Computed values

[r²SCAN+rVV10] amorphous SiO2 with 4.1 OH per nm², gain peak (mostly the O-H stretch of hydrogen-bonded OH bonded to Si; the lower in wavenumber of 2 such) in the infrared difference spectrum (after less before, reacting groups only, field normal to the surface, 20 cm-1 line width) of the step O-H* + O-Hf(OH)3* → (O)2Hf(OH)2* + H2O (earlier: HfCl4 binds at O-H and loses Cl as HCl, then H2O replaces the grafted group's Cl with OH, releasing HCl (three times)), 1.5 nm² cell (remark: such values missed their lab check in r2SCAN+rVV10; one small patch, and a learned potential made the glass; the product may have lower forms): harmonic wavenumber = 3245 cm-1